With PBEsol+D3(BJ), we obtain for LiLa2CuO2Se2 in P-4m2 an elastic-constant Debye temperature T_D of 360.9 K.
Calculations on HfNb3 in Fm-3m with PBEsol yield an elastic-constant Debye temperature T_D of 216.0 K.